## monoclinic hafnium dioxide, Mo_Hf defect, defect charge -1, electron spin 3/2, point symmetry ~C1
PBEsol on HSE06 geometries results
total hafnium spin population: 0.13 electrons
total molybdenum spin population: 2.29 electrons
total oxygen spin population: 0.59 electrons

## hafnium zirconate (space group Pc), La_Zr defect, polar o-phase, (001) planes stacked Hf/Zr/Hf/Zr, q = 0, spin state S = 1/2, local symmetry ~C1
hybrid DFT (HSE06) results
remark: a lower, rearranged state exists
total hafnium spin population: -0.01 electrons
total lanthanum spin population: 0.03 electrons
total oxygen spin population: 0.99 electrons
total zirconium spin population: -0.02 electrons